Simulation summary

Formula & Symmetry & Case & Theory & Remark & Substitution energy E$_{sub}$ [eV] \\
\hline
BaMgAg & Pnma & In substituting for Mg, 1 in 8 & r2SCAN & - & -0.74 \\
MgLaPt & P4/nmm & substitutional silver impurity at the magnesium site, 1 in every 8 substituted & r2SCAN & - & 0.10 \\
TaTi$_2$O$_6$ & P4$_2$/mnm & substitutional chlorine impurity at the oxygen site (site 1 of 2), 1 in every 24 substituted & PBEsol & - & 3.87 \\
D022 TaPd3 & I4/mmm & Zn substituting for Pd (site 1 of 2), 1 in 27 & MACE-MPA-0 (machine-learned potential) & - & 0.45 \\
MAX-phase Ti$_2$GaC & - & substitutional indium impurity at the titanium site, 1 in every 16 substituted & HSE06 & doubtful: it includes the strain energy of another functional's geometry & 3.69 \\
Ge11Si5 & Cm & In substituting for Ge (site 8 of 11), 1 in 33 & PET-MAD-S 1.6 (machine-learned potential) & - & 0.64 \\
Ca$_2$MgAu$_3$Al$_4$ & C222 & substitutional germanium impurity at the aluminum site (site 3 of 3), 1 in every 12 substituted & HSE06 & - & -0.34 \\
Ga$_3$Al$_4$P$_7$ & Imm2 & substitutional indium impurity at the aluminum site (site 1 of 2), 1 in every 8 substituted & r2SCAN & - & 0.84 \\
PdZnF6 & R-3 & Ga substituting for Zn, 1 in 4 & vdW-DF2 & - & -0.79 \\
rhombohedral Bi & - & rhodium on a lattice site, 1 in every 32 substituted & OFR2 & doubtful: it includes the strain energy of another functional's geometry & 0.85 \\
ordered Hf$_{0.25}$Zr$_{0.75}$O$_2$ & I$\bar{4}$2m & substitutional tantalum impurity at the zirconium site (site 2 of 2), 1 in every 12 substituted & r2SCAN & - & 3.48 \\
CaLaPd$_5$P$_2$ & P4/mmm & substitutional yttrium impurity at the lanthanum site, 1 in every 4 substituted & PET-MAD-S 1.6 (machine-learned potential) & - & 0.14 \\
Na5CuO2Te & P4/mmm & Sb substituting for Te, 1 in 4 & r2SCAN+D3(BJ) & - & 2.62 \\
Cd3Zn4O7 & Cm & Fe substituting for Zn (site 1 of 4), 1 in 12 & PBEsol & - & 0.98 \\
hcp Al & P6$_3$/mmc & platinum on a lattice site, 1 in every 36 substituted & PET-OMat-S (machine-learned potential) & - & -1.79 \\
Mo$_2$AlC & R3m & substitutional niobium impurity at the molybdenum site (site 2 of 2), 1 in every 14 substituted & PBEsol & - & -0.73 \\
Hf2Ni9As & P4/mmm & Bi substituting for As, 1 in 4 & PBEsol & - & 1.48 \\
Nb$_2$MoNi & P4/mmm & substitutional titanium impurity at the niobium site, 1 in every 16 substituted & r2SCAN+SOC & doubtful: it includes the strain energy of another functional's geometry & -0.65 \\
Na$_3$Sn$_2$F$_6$Cl & R$\bar{3}$c & substitutional lead impurity at the tin site, 1 in every 4 substituted & TM & doubtful: it includes the strain energy of another functional's geometry & 0.19 \\
L12 TiRh$_3$ & - & substitutional molybdenum impurity at the titanium site, 1 in every 8 substituted & r2SCAN+SOC & - & 1.32 \\
CoGa$_2$ & P2$_1$/m & substitutional aluminum impurity at the gallium site (11-fold site), 1 in every 24 substituted & r2SCAN+SOC & doubtful: it includes the strain energy of another functional's geometry & -0.39 \\
HfPt$_2$NiSi$_4$ & Pm & substitutional aluminum impurity at the silicon site (next to 2 Ni), 1 in every 16 substituted & optB88-vdW & doubtful: it includes the strain energy of another functional's geometry & -0.52 \\
Cu$_2$ZnSiS$_2$Te$_2$ & C2 & substitutional antimony impurity at the tellurium site, 1 in every 8 substituted & BEEF-vdW & doubtful: it includes the strain energy of another functional's geometry & 0.94 \\
TlHCl$_2$ & P2$_1$/m & substitutional lead impurity at the thallium site, 1 in every 8 substituted & LDA & doubtful: it includes the strain energy of another functional's geometry & 1.05 \\
Pb$_5$SnS$_3$Se$_3$ & Pmm2 & substitutional nitrogen impurity at the sulfur site (site 1 of 3), 1 in every 12 substituted & SevenNet-l3i5 (machine-learned potential) & - & 3.02 \\
RuBi$_2$O$_6$ & C2/m & substitutional selenium impurity at the bismuth site (8-fold site), 1 in every 8 substituted & PET-OMat-S (machine-learned potential) & - & 1.74 \\
SrCu$_2$O$_2$ & Fddd & substitutional gallium impurity at the copper site, 1 in every 12 substituted & r2SCAN & - & 0.19 \\
Ti$_2$As & P31m & substitutional hafnium impurity at the titanium site (11-fold site), 1 in every 18 substituted & OFR2 & doubtful: it includes the strain energy of another functional's geometry & -0.06 \\
scheelite-type BaMoO$_4$ & - & substitutional indium impurity at the molybdenum site, 1 in every 4 substituted & HSE06 & - & 10.22 \\
In$_3$SbTe$_6$ & P2$_1$/m & substitutional selenium impurity at the tellurium site (site 1 of 6), 1 in every 24 substituted & HSE06+D3(BJ) & - & -0.39 \\
CaV$_2$O$_5$ & P2$_1$/m & substitutional phosphorus impurity at the oxygen site (next to 3 V), 1 in every 20 substituted & r2SCAN & - & 6.44 \\
In$_3$S$_4$ & I4$_1$/amd & substitutional lead impurity at the indium site (6-fold site), 1 in every 12 substituted & GAM & doubtful: it includes the strain energy of another functional's geometry & -0.42 \\